Computed values

Compound; Symmetry; Case; Method; Remark; Electronic density of states near the Fermi level (within about 0.4 eV) [states/eV per atom]
TiWSe4; P-6m2; -; GFN1-xTB (tight binding); -; 0.519
FeSi-type PtAl; -; -; WC; doubtful; 0.178
TiSe2; -; point defect Sb_Ti in a sheet, +3% in-plane biaxial strain, 14.3% Sb doping; DFT-PBEsol; -; 0.252
CuPt-type Ga2AsSb; -; point defect Sn_Sb, with 25% tin; DFT-PBEsol; -; 0.161
TaNbN2; #44; neutral point defect V_Ta, supercell of 32 atoms; DFT-r2SCAN; -; 0.184
ZrTi4N5; #166; neutral point defect V_N (site 2 of 3), supercell of 40 atoms; DFT-PBEsol; -; 0.400
L12 AuAg3; #221; point defect Ga_Au, on 1 of 8 sublattice sites; DFT-PBEsol; -; 0.275
Hf3NbC4; #166; point defect S_C (next to 6 Hf), on 1 of 16 sublattice sites; DFT-r2SCAN; -; 0.207
Pt2Pd2GeSi; #47; neutral point defect Pt_Si, supercell of 24 atoms; DFT-r2SCAN; -; 0.371
MoGeSi; #107; -; DFT-r2SCAN; -; 0.134
W2GeSi3; #8; -; LAK; -; 0.112
ZrSi2-type HfSi2; -; neutral point defect V_Si (next to 6 Hf and 2 Si), supercell of 30 atoms; DFT-PBEsol; -; 0.241
PtTe2; #164; -; DFT-PBE; -; 0.382
TaWN2; #25; point defect O_N (site 2 of 6), with 8.33% oxygen; DFT-PBE; -; 0.414
Pt2Se3Te; #156; -; rev-vdW-DF2; -; 0.587
Li6AgZn; R-3m; neutral Li interstitial, 32-atom cell; DFT-PBE; -; 0.394